Simulation summary

According to vdW-DF-C09, tetragonal Hf7C2N5 (space group #139) has an average DOS within approximately ±0.4 eV of the Fermi level of 0.242 states/eV per atom.

According to HSEsol, a neutral V(Mg) center (14-fold site) in monoclinic Mg6Ag5Sn (space group #12) (24-atom supercell) has an average DOS within approximately ±0.4 eV of the Fermi level of 0.265 states/eV per atom.

According to HSE06 hybrid DFT, a Hg(Ga) center in triclinic Ca3Ag3Ga (space group #2) (1 out of 4) has an average DOS within approximately ±0.4 eV of the Fermi level of 0.477 states/eV per atom.

According to r²SCAN+rVV10, Cu substituting for Fe in CaIrFeGe2 (space group I-4m2) (1 in 5) has an average DOS within approximately ±0.4 eV of the Fermi level of 0.506 states/eV per atom, a spin polarization ratio near the Fermi energy of -6.78 %, a total spin magnetic moment of the cell of 10.92 μB and a largest atomic spin magnetic moment of 2.779 μB.

At the SOGGA level, tetragonal La2Au3AgAl4 (space group #115) shows an average DOS within approximately ±0.4 eV of the Fermi level of 0.553 states/eV per atom.

At the r2SCAN meta-GGA level, CsKTaBr4I2 (space group I-4m2) shows an average DOS within approximately ±0.4 eV of the Fermi level of 0.737 states/eV per atom.

According to AM05, trigonal YCuIn (space group #157) has an average DOS within approximately ±0.4 eV of the Fermi level of 0.500 states/eV per atom.

According to HSE06 hybrid DFT, cubic IrSn2 (space group #225) has an average DOS within approximately ±0.4 eV of the Fermi level of 0.357 states/eV per atom.

According to r²SCAN+rVV10, a Bi(Se) center (site 4 of 4) in orthorhombic Ta3MnSe8 (space group #44) (1 out of 16) (remark: not the ground state) has an average DOS within approximately ±0.4 eV of the Fermi level of 0.424 states/eV per atom, a spin polarization ratio near the Fermi energy of -6.40 %, a total spin magnetic moment of the cell of 6.502 μB and a largest atomic spin magnetic moment of 3.541 μB.

According to HSE12s, a neutral In vacancy (next to 1 Ge and 2 In) in Ba3In4Ge2 (space group C2/m) (27-atom cell) has an average DOS within approximately ±0.4 eV of the Fermi level of 0.301 states/eV per atom.

At the r2SCAN meta-GGA level, a neutral Ca(Ba) center in rhombohedral BaCaCuAl (space group #160) (28-atom supercell) shows an average DOS within approximately ±0.4 eV of the Fermi level of 0.843 states/eV per atom.

At the r2SCAN meta-GGA level, triclinic WCo (space group #2) shows an average DOS within approximately ±0.4 eV of the Fermi level of 0.839 states/eV per atom.